Within PBEsol, pyrite-type palladium diselenide is found to have a unit-cell edge length a of 6.153 Å, a crystallographic density D_x of 7.538 g cm⁻³, an average nearest-neighbor distance of 2.492 Å and a mean Pd–neighbor distance (6 nearest neighbors) of 2.571 Å. In experiments on PdSe2 (distorted pyrite-type orthorhombic, Pbca), the density is 6.77 g/cm³.